{"formula": "monoclinic HfO2", "sg": "P21/c", "case": "interstitial Co, charge 0, spin 1/2, about C1 symmetry, nucleus: Hf with 7 O at 2.04 to 2.25 Å, 4.88 Å from the atom with the most spin", "xc": "HSE06 hybrid DFT", "remark": "hardly checked against measurements for such a metal; the orbital term is left out, and may be large; the isotropic part lacks core polarization", "A_iso(¹⁷⁷Hf) [MHz]": -16.3, "¹⁷⁷Hf dipolar HFC A_dip (A∥ = A_iso + 2A_dip) [MHz]": -0.55}